Computed values

According to RPBE//rev-vdW-DF2, the reaction Ru(EtCp)(dmpd)* → Ru(EtCp)* + dmpd* on Ru(0001) precovered with 7.5 CO per nm² (1.59 nm² cell, dmpd: 2,4-dimethylpentadienyl) (remark: the barrier may be too high, as the path starts above the reactants' lowest state; DFT didn't follow the whole path; the clean surface's value is doubtful) has an energy of the transition state less that on the clean surface, both relative to the gas of 2.56 eV.